titanium disulfide (space group P-3m1) (under biaxial strain of -1.5% in the (0001) plane) was studied in GFN1-xTB (tight binding) (remark: doubtful: it relaxed to a cell whose proportions differ from the given one's by over 8%), where its lowest optical phonon at the zone centre (negative if imaginary) equals 233.9 cm⁻¹.

Within PBEsol, MgZnGa4O8 (space group F-43m) is found to have a hole mass (harmonic mean over directions) of 2.401 m_e.

rock-salt HfN (space group Fm-3m) was studied in AM05, where its density of states within about 0.2 eV of the Fermi level equals 0.295 states/eV per atom.

Within PET-OMAD-S+D3(BJ) (machine-learned potential), ZrSSe (space group P3m1) (+1.2% [11-20] uniaxial strain) is found to have an energy relative to the unstrained cell of 1.001 meV/atom and a uniaxial stress, positive in tension of 1.278 GPa.